Calculated properties

CrB-type NbB in Cmcm by RPBE -> E_form -0.80 eV per atom
CsAu3S2 in P-3m1, trigonal by WC (remark: doubtful: it includes the strain energy of another functional's geometry) -> E_form -0.43 eV per atom
CsO3Br in R3m by r2SCAN -> E_form -0.76 eV per atom; vs expt.: formation enthalpy -374.5 kJ/mol (single crystal, 298 K)
InGaPAs in R3m, rhombohedral by LDA -> E_form -0.27 eV per atom
KAg3Br4 in Pm-3m by PBE -> E_form -0.69 eV per atom
ScAlN2 in P-4m2 by PBE -> E_form -1.40 eV per atom
LaAgPb2 in P4/nmm, tetragonal by PET-OMAD-S (machine-learned potential) -> E_form -0.38 eV per atom
BPSe4 in I-4, tetragonal by PBEsol -> E_form -0.08 eV per atom
cadmium metaarsenate in P-31m, trigonal by r2SCAN (remark: doubtful: it includes the strain energy of another functional's geometry) -> E_form -1.45 eV per atom
RuNiGe2 in P4/mmm, tetragonal by LDA (remark: doubtful: it includes the strain energy of another functional's geometry) -> E_form -0.17 eV per atom
TiAgAl2 in I-4m2, tetragonal by PET-OMat-S (machine-learned potential) -> E_form -0.17 eV per atom
TiW3Al2C2 in P3m1, trigonal by revPBE -> E_form -0.25 eV per atom